{"compound": "Ag3 Li1 O2", "space_group": "Ibam", "method": "r2SCAN shifted to the HSE06 gap", "refractive index at 589 nm (along a)": 2.68, "refractive index at 589 nm (along b)": 2.78, "refractive index at 589 nm (along c)": 2.77}
{"compound": "CH4N8O4", "space_group": "Pc", "method": "r2SCAN+rVV10 shifted to the HSE06 gap", "refractive index at 589 nm (along b)": 1.73, "refractive index at 589 nm (at 14° from a)": 1.75, "refractive index at 589 nm (at 15° from c)": 1.89}
{"compound": "cattiite (Mg3(PO4)2·22H2O)", "method": "r2SCAN+rVV10 shifted to the HSE06 gap", "refractive index at 589 nm (at 25° from b)": 1.47, "refractive index at 589 nm (at 29° from a)": 1.48, "refractive index at 589 nm (at 44° from c)": 1.48}
{"compound": "F4 Rb1 Tl1", "space_group": "Pbcm", "method": "r2SCAN shifted to the HSE06 gap", "refractive index at 589 nm (along a)": 1.59, "refractive index at 589 nm (along b)": 1.54, "refractive index at 589 nm (along c)": 1.54}
{"compound": "ordered AgGaSe1.5S0.5", "space_group": "C2", "method": "r2SCAN shifted to the HSE06 gap", "refractive index at 589 nm (nearly perpendicular to the bc plane)": 2.82, "refractive index at 589 nm (at 6° from c)": 2.95, "refractive index at 589 nm (along b)": 2.98}
{"compound": "CsCoScCl6", "space_group": "C2", "method": "r2SCAN+U+rVV10 shifted to the HSE06 gap", "refractive index at 589 nm (along c)": 1.72, "refractive index at 589 nm (nearly perpendicular to the bc plane)": 1.73, "refractive index at 589 nm (at 3° from b)": 1.73}
{"compound": "Cs4 O4 Pb1", "space_group": "P2_1/c", "method": "r2SCAN+rVV10 shifted to the HSE06 gap", "refractive index at 589 nm (at 10° from a)": 1.91, "refractive index at 589 nm (along b)": 1.91, "refractive index at 589 nm (nearly perpendicular to the ab plane)": 1.94}
{"compound": "At1 Cl5 Zr2", "space_group": "Amm2", "method": "r2SCAN shifted to the HSE06 gap+SOC", "refractive index at 589 nm (along a)": 1.01, "refractive index at 589 nm (along b)": 1.98, "refractive index at 589 nm (along c)": 2.21}
{"compound": "Ho3 N4 O1 P1", "space_group": "I4/mcm", "method": "r2SCAN shifted to the HSE06 gap", "refractive index at 589 nm (across c)": 2.48, "refractive index at 589 nm (along c)": 2.50}
{"compound": "HgCdRe2O8", "space_group": "C2/m", "method": "r2SCAN+rVV10 shifted to the HSE06 gap", "refractive index at 589 nm (at 28° from c)": 2.05, "refractive index at 589 nm (along b)": 2.05, "refractive index at 589 nm (at 58° from a)": 2.07}
{"compound": "Ag2PdAuI6", "space_group": "P-1", "method": "r2SCAN+rVV10 shifted to the HSE06 gap", "refractive index at 589 nm (at 40° from c)": 1.63, "refractive index at 589 nm (at 38° from a)": 2.37, "refractive index at 589 nm (at 38° from b)": 2.63}
{"compound": "K1 La1 Se2", "space_group": "R-3m", "method": "r2SCAN+rVV10 shifted to the HSE06 gap", "refractive index at 589 nm (across c)": 2.43, "refractive index at 589 nm (along c)": 2.27}
{"compound": "Al1 Nb1 O6 Ti1", "space_group": "P4_2nm", "method": "r2SCAN shifted to the HSE06 gap", "refractive index at 589 nm (across c)": 2.28, "refractive index at 589 nm (along c)": 2.44}
{"compound": "RbTlPdCl4", "space_group": "Pmmm", "method": "r2SCAN+rVV10 shifted to the HSE06 gap", "refractive index at 589 nm (along a)": 1.77, "refractive index at 589 nm (along b)": 1.97, "refractive index at 589 nm (along c)": 1.94}
{"compound": "Na1 Rb2 Se4 U1", "space_group": "P2/m", "method": "r2SCAN+rVV10 shifted to the HSE06 gap", "refractive index at 589 nm (at 53° from c)": 2.29, "refractive index at 589 nm (at 36° from a)": 2.61, "refractive index at 589 nm (along b)": 2.76}
{"compound": "Cs1 H1 Rb2 Te1", "space_group": "P4/mmm", "method": "r2SCAN+rVV10 shifted to the HSE06 gap", "refractive index at 589 nm (across c)": 2.08, "refractive index at 589 nm (along c)": 2.10}
{"compound": "Al2 B2 Ca1 O7", "space_group": "R32", "method": "r2SCAN shifted to the HSE06 gap", "refractive index at 589 nm (across c)": 1.56, "refractive index at 589 nm (along c)": 1.51}
{"compound": "C4H9NO4S", "space_group": "Pc", "method": "r2SCAN+rVV10 shifted to the HSE06 gap", "refractive index at 589 nm (at 41° from a)": 1.60, "refractive index at 589 nm (along b)": 1.63, "refractive index at 589 nm (at 14° from c)": 1.71}
{"compound": "Ag1 Hf1 S3 Tl1", "space_group": "P2_1/m", "method": "r2SCAN shifted to the HSE06 gap", "refractive index at 589 nm (at 6° from a)": 2.91, "refractive index at 589 nm (along b)": 3.07, "refractive index at 589 nm (nearly perpendicular to the ab plane)": 3.10}
{"compound": "Ag1 Sc1 Se3 Sr1", "space_group": "C2/m", "method": "r2SCAN shifted to the HSE06 gap", "refractive index at 589 nm (at 6° from c)": 2.99, "refractive index at 589 nm (nearly perpendicular to the bc plane)": 3.12, "refractive index at 589 nm (along b)": 3.13}
{"compound": "Ag2 Cs2 S4 Ti1", "space_group": "P4_2/mcm", "method": "r2SCAN+rVV10 shifted to the HSE06 gap", "refractive index at 589 nm (across c)": 2.39, "refractive index at 589 nm (along c)": 2.29}
{"compound": "Fe1 O11 P3", "space_group": "C2/c", "method": "r2SCAN+U shifted to the HSE06 gap", "refractive index at 589 nm (at 32° from c)": 1.60, "refractive index at 589 nm (along b)": 1.64, "refractive index at 589 nm (at 51° from a)": 1.72}
{"compound": "C18H24O2", "space_group": "P-1", "method": "r2SCAN+rVV10 shifted to the HSE06 gap", "refractive index at 589 nm (at 60° from a)": 1.57, "refractive index at 589 nm (at 26° from c)": 1.91, "refractive index at 589 nm (at 26° from b)": 1.97}
{"compound": "As2 Bi1 S4", "space_group": "P1", "method": "r2SCAN+rVV10 shifted to the HSE06 gap", "refractive index at 589 nm (at 43° from b)": 3.56, "refractive index at 589 nm (at 20° from a)": 3.79, "refractive index at 589 nm (at 46° from c)": 4.18}
{"compound": "C12H32Cl2MgN4O6", "space_group": "P-1", "method": "r2SCAN+rVV10 shifted to the HSE06 gap", "refractive index at 589 nm (at 39° from b)": 1.54, "refractive index at 589 nm (at 57° from b)": 1.60, "refractive index at 589 nm (at 44° from c)": 1.66}
{"compound": "LaV(PO4)2", "space_group": "C2/m", "method": "r2SCAN+U shifted to the HSE06 gap", "refractive index at 589 nm (at 18° from a)": 1.74, "refractive index at 589 nm (along b)": 1.79, "refractive index at 589 nm (at 19° from c)": 1.81}
{"compound": "ordered TiI0.5Br0.5Cl", "space_group": "Pmn2_1", "method": "r2SCAN+U+rVV10 shifted to the HSE06 gap", "refractive index at 589 nm (along a)": 2.08, "refractive index at 589 nm (along b)": 2.09, "refractive index at 589 nm (along c)": 1.95}
{"compound": "Co1 Cs2 H6 Na1", "space_group": "P-3m1", "method": "r2SCAN shifted to the HSE06 gap", "refractive index at 589 nm (across c)": 1.71, "refractive index at 589 nm (along c)": 1.69}
{"compound": "As3 O9 V1", "space_group": "Cc", "method": "r2SCAN+U shifted to the HSE06 gap", "refractive index at 589 nm (along b)": 1.79, "refractive index at 589 nm (nearly perpendicular to the ab plane)": 1.81, "refractive index at 589 nm (at 3° from a)": 1.83}
{"compound": "Cl8 Mg1 Pb2 Sn1", "space_group": "P2/m", "method": "r2SCAN shifted to the HSE06 gap+SOC", "refractive index at 589 nm (at 38° from c)": 2.10, "refractive index at 589 nm (along b)": 2.14, "refractive index at 589 nm (at 38° from a)": 2.14}
{"compound": "Nb3 O9 Pr1", "space_group": "P2_1/c", "method": "r2SCAN shifted to the HSE06 gap", "refractive index at 589 nm (at 10° from c)": 2.23, "refractive index at 589 nm (at 12° from a)": 2.29, "refractive index at 589 nm (along b)": 2.31}
{"compound": "I4 K1 Li1 Mn1", "space_group": "I-4", "method": "r2SCAN+U+rVV10 shifted to the HSE06 gap", "refractive index at 589 nm (across c)": 1.95, "refractive index at 589 nm (along c)": 1.84}